First-principles data

Calculations on the Mn-doped Σ7 (321)[-111] symmetric tilt grain boundary of bcc Mo (number of solute atoms per unit GB area = 1.08 nm⁻²) with DFT-PBEsol (remark: the same calculation in r2SCAN missed its lab check) yield an impurity segregation energy at its preferred segregation site, relative to its preferred site in bulk molybdenum (negative if bound) of -0.82 eV. With RPBE, we obtain for Al diffusion along the coincidence interface of Mo(110) with Ti-terminated TiN(111) (14:13 heterointerface supercell, azimuthal angle 0.8°, misfit strain of 0.2% and -2.7% accommodated in TiN) (remark: the same calculation in r2SCAN missed its lab check; an idealized interface) a segregation energy, E_seg, with respect to the most stable bulk site in Mo (negative for attraction) of -0.12 eV.